Computed values

zinc-blende germanium carbide [F-43m] / r2SCAN / density 5.886 g/cc / avg. NN distance r_NN 1.979 Å / a-axis length 4.571 Å / smallest separation between any germanium atom and another atom 1.979 Å
Li2InGaO4 (lithium indium gallium oxide) [C2/m] / r2SCAN+D3(BJ)-ATM / electron band mass 0.38 m_0
GaAlBAs3 [P3m1] / WC (remark: doubtful: the gap is so narrow that the bands may be crossed or inverted) / calculated minimum direct band gap 0.131 eV
Y2InN3 [C2/c] / LDA (remark: doubtful: it includes the strain energy of another functional's geometry) / configurational energy (Immm ordering taken as zero) 2.628 meV atom⁻¹